Calculated properties

## Cd$_3$In$_2$S$_6$ in R3, rhombohedral
r²SCAN+rVV10 results
electron mass (in the ab plane): 0.23 m_e
electron mass (along c): 0.20 m_e

## Na3Pr2TmSe6 in C2/m
r²SCAN+rVV10 results
electron mass (along a): 0.46 m_e
electron mass (along b): 0.46 m_e
electron mass (normal to the ab plane): 0.64 m_e

## V2ICl5 in P1
r²SCAN+U+rVV10 results
electron mass (at 6° from c): 45 m_e

## CsKSrI$_4$ in I4mm, tetragonal
r²SCAN+rVV10 results
electron mass (in the ab plane): 0.38 m_e
electron mass (along c): 0.46 m_e

## LiCdCl$_3$ in P2$_1$/m, monoclinic
r²SCAN+rVV10 results
electron mass (along b): 0.39 m_e
electron mass (at 20° from [101]): 0.50 m_e
electron mass (at 2° from [10−1]): 0.52 m_e

## La$_3$YS$_6$ in R$\bar{3}$, rhombohedral
r²SCAN+rVV10 results
electron mass (in the ab plane): 3.2 m_e
electron mass (along c): 2.3 m_e

## Ge7Si9 in P1
DFT (r2SCAN) results
electron mass (along a): 0.23 m_e
electron mass (along b): 0.27 m_e
electron mass (along c): 0.64 m_e

## 1T-Sc$_2$CCl$_2$
r²SCAN+rVV10 results
electron mass (in the ab plane): 0.44 m_e
electron mass (along c): 3.1 m_e

## K$_4$Er$_3$InO$_8$ in R$\bar{3}$m, rhombohedral
DFT (r2SCAN) results
electron mass (in the ab plane): 0.35 m_e
electron mass (along c): 0.54 m_e

## K$_2$Y$_2$ZrSe$_6$ in C2/m, monoclinic
r²SCAN+rVV10 results
electron mass (along b): 0.48 m_e
electron mass (at 4° from the normal to the bc plane): 0.75 m_e
electron mass (at 4° from c): 1.6 m_e

## CaY$_2$Se$_4$ in P2/m, monoclinic
r²SCAN+rVV10 results
electron mass (along b): 0.29 m_e
electron mass (along [101]): 0.33 m_e
electron mass (along [10−1]): 2.9 m_e

## LiCmOSe in P4/nmm
DFT (r2SCAN) results
electron mass (in the ab plane): 0.29 m_e
electron mass (along c): 0.91 m_e

## TlLa2ScO6 in P21/c
DFT (r2SCAN) results
electron mass (along b): 0.85 m_e
electron mass (at 7° from c): 0.95 m_e
electron mass (at 7° from the normal to the bc plane): 1.3 m_e

## Rb3BrF2 in Immm
r²SCAN+rVV10 results
electron mass (along b): 0.42 m_e
electron mass (along a): 0.45 m_e
electron mass (along c): 0.51 m_e

## Cs$_2$CuAl$_3$F$_{12}$ in R$\bar{3}$m, rhombohedral
DFT (r2SCAN) results
electron mass (in the ab plane): 0.54 m_e
electron mass (along c): 0.56 m_e

## K$_2$La$_2$PaSe$_6$ in C2/m, monoclinic
r²SCAN+rVV10 results
electron mass (along b): 2.7 m_e
electron mass (at 4° from a): 3.0 m_e
electron mass (at 4° from the normal to the ab plane): 11 m_e

## SrSmCuS3 in Pnma
DFT (r2SCAN) results
electron mass (along b): 0.37 m_e
electron mass (along c): 1.0 m_e
electron mass (along a): 1.0 m_e

## NaAsTeO$_5$ in P$\bar{1}$, triclinic
DFT (r2SCAN) results
electron mass (at 19° from b): 0.71 m_e
electron mass (at 4° from a): 1.2 m_e
electron mass (at 6° from the normal to the ab plane): 2.3 m_e

## LiAgBr$_2$ in P3m1, trigonal
r²SCAN+rVV10 results
electron mass (in the ab plane): 0.34 m_e
electron mass (along c): 0.32 m_e

## Tl$_2$Tb$_2$HfS$_6$ in C2/m, monoclinic
r²SCAN+rVV10 results
electron mass (along b): 0.38 m_e
electron mass (at 4° from [101]): 1.9 m_e
electron mass (at 5° from [10−1]): 2.6 m_e

## RbSeF$_6$ in R$\bar{3}$m, rhombohedral
DFT (r2SCAN) results
electron mass (in the ab plane): 5.6 m_e
electron mass (along c): 14 m_e

## Li$_2$HgBr$_4$ in I$\bar{4}$, tetragonal
r²SCAN+rVV10 results
electron mass (in the ab plane): 0.44 m_e
electron mass (along c): 0.65 m_e

## C36H36N2O3Zn in C2
r²SCAN+rVV10 results
electron mass (at 21° from c): 13 m_e
electron mass (at 5° from [101]): 35 m_e

## Cs4BaV6O18 in R3c
DFT (r2SCAN) results
electron mass (in the ab plane): 7.6 m_e
electron mass (along c): 6.2 m_e